{"compound": "PdTeSe", "space_group": "P3m1, No. 156", "system": "neutral H at an interstitial site (Hᵢ), supercell size: 27 atoms, reference: pure elements", "method": "PBE", "energy of formation [eV]": 0.71}
{"compound": "SiO₂", "space_group": "P1, No. 1", "system": "neutral O vacancy defect (Vac(O)) (site 5 of 8), 24-atom simulation cell, Si-rich chemical potentials", "method": "MACE-MPA-0 (machine-learned potential)", "energy of formation [eV]": 1.78}
{"compound": "Hf2Ga", "space_group": "I4/mcm", "system": "neutral Ga interstitial, 24-atom cell, Hf-rich", "method": "PBE", "energy of formation [eV]": 3.19}
{"compound": "VSeO₄", "space_group": "P2₁/c, No. 14", "system": "neutral Se vacancy defect (Va(Se)), supercell size: 48 atoms, reference: pure elements", "method": "r2SCAN+D3(BJ)", "remark": "doubtful: it includes the strain energy of another functional's geometry", "energy of formation [eV]": 1.04}
{"compound": "lanthanum yttrium oxide (LaY₃O₆)", "space_group": "P3m1, No. 156", "system": "neutral O self-interstitial (Oᵢ), supercell size: 30 atoms, reference: pure elements", "method": "r2SCAN", "energy of formation [eV]": 0.60}
{"compound": "manganese vanadium oxide (MnVO₄)", "space_group": "Cmmm, No. 65", "system": "neutral Mn antisite on the vanadium site (Mn(V)), supercell size: 24 atoms, reference: pure elements", "method": "PBEsol", "energy of formation [eV]": 2.32}
{"compound": "zirconium titanium silicide (ZrTi₃Si₄)", "space_group": "Pm, No. 6", "system": "neutral Zr vacancy defect (Vac(Zr)), supercell size: 32 atoms, reference: pure elements", "method": "SevenNet-0 (machine-learned potential)", "energy of formation [eV]": 3.12}
{"compound": "La3Al2GaO9", "space_group": "P-3m1", "system": "neutral Al vacancy, 45-atom cell, from the pure elements", "method": "WC", "remark": "doubtful: it includes the strain energy of another functional's geometry", "energy of formation [eV]": 12.15}
{"compound": "CuPt-ordered InGaAs₂", "system": "neutral In antisite on the Ga site (In(Ga)), supercell size: 28 atoms, reference: pure elements", "method": "PET-OMAD-S (machine-learned potential)", "energy of formation [eV]": 0.12}
{"compound": "niobium tungsten molybdenum sulfide (NbWMo₂S₈)", "space_group": "P3m1, No. 156", "system": "neutral S vacancy defect (Vac(S)) (site 6 of 8), supercell size: 36 atoms, reference: pure elements", "method": "PET-OMat-S (machine-learned potential)", "remark": "doubtful: it includes the strain energy of another functional's geometry", "energy of formation [eV]": 2.74}
{"compound": "Ga5Al3As8", "space_group": "P3m1", "system": "neutral Ga vacancy (site 4 of 5), 48-atom cell, from the pure elements", "method": "PBEsol", "remark": "doubtful: it includes the strain energy of another functional's geometry", "energy of formation [eV]": 3.31}
{"compound": "zinc blende ZnS", "system": "neutral Zn self-interstitial (Znᵢ), 32-atom simulation cell, S-rich chemical potentials", "method": "PBEsol", "remark": "doubtful: it includes the strain energy of another functional's geometry", "energy of formation [eV]": 5.78}
{"compound": "Al2InGaO6", "space_group": "R3", "system": "neutral O vacancy (3-fold site), 40-atom cell, from the pure elements", "method": "PBEsol", "remark": "doubtful: the cell isn't fully relaxed", "energy of formation [eV]": 5.60}
{"compound": "W5S6Se4", "space_group": "Cm", "system": "neutral Se interstitial, 30-atom cell, from the pure elements", "method": "LDA", "remark": "doubtful: it includes the strain energy of another functional's geometry", "energy of formation [eV]": 3.78}
{"compound": "titanium niobium molybdenum nitride (Ti₂NbMoN₄)", "space_group": "P-3m1, No. 164", "system": "neutral Mo antisite on the Nb site (Mo(Nb)), supercell size: 32 atoms, reference: pure elements", "method": "r2SCAN", "energy of formation [eV]": 0.91}
{"compound": "titanium niobium aluminum carbide (TiNbAlC)", "space_group": "P-6m2, No. 187", "system": "neutral C vacancy defect (Vac(C)), supercell size: 32 atoms, reference: pure elements", "method": "PET-OMat-S (machine-learned potential)", "energy of formation [eV]": 2.95}
{"compound": "titanium rhenium silicide (TiReSi)", "space_group": "P-62m, No. 189", "system": "neutral Re antisite on the Si site (Re(Si)) (6-fold site), supercell size: 27 atoms, reference: pure elements", "method": "PET-OMat-S (machine-learned potential)", "energy of formation [eV]": 3.63}
{"compound": "ZrSiS", "space_group": "P4/nmm", "system": "neutral Zr vacancy, 24-atom cell, from the pure elements", "method": "PET-OMat-S (machine-learned potential)", "energy of formation [eV]": 4.62}
{"compound": "ZrW₂ intermetallic", "space_group": "I4₁/amd, No. 141", "system": "neutral W antisite on the Zr site (W(Zr)), in-plane strain: -2.4% biaxial, plane: (001), cell size: 24 atoms, μ_W at the W-rich limit", "method": "PBE", "energy of formation [eV]": 1.14}
{"compound": "PbSnSeTe", "space_group": "R3m, No. 160", "system": "neutral Pb vacancy defect (Vac(Pb)), supercell size: 28 atoms, reference: pure elements", "method": "PBE", "energy of formation [eV]": 1.48}
{"compound": "scandium gallium oxide (ScGa₃O₆)", "space_group": "R3, No. 146", "system": "neutral Ga antisite on the Sc site (Ga(Sc)), supercell size: 40 atoms, reference: pure elements", "method": "PBE", "energy of formation [eV]": 4.15}
{"compound": "TiNbRu₄Al₂ intermetallic", "space_group": "R-3m, No. 166", "system": "neutral Al vacancy defect (Vac(Al)), supercell size: 32 atoms, reference: pure elements", "method": "PBE", "remark": "doubtful: it includes the strain energy of another functional's geometry", "energy of formation [eV]": 4.87}
{"compound": "BN", "space_group": "Fmm2, No. 42", "system": "neutral N vacancy defect (Vac(N)), 24-atom simulation cell, N-rich chemical potentials", "method": "rev-vdW-DF2", "energy of formation [eV]": 7.89}
{"compound": "Ga₂TeSe", "space_group": "P-6m2, No. 187", "system": "neutral Se antisite on the Te site (Se(Te)), supercell size: 32 atoms, reference: pure elements", "method": "LDA", "remark": "doubtful: it includes the strain energy of another functional's geometry", "energy of formation [eV]": -0.50}